Calculated properties

[SevenNet-0 (machine-learned potential)] tetragonal HfZr2TiS8 (P-4m2): atomic volume = 20.0 Å³ per atom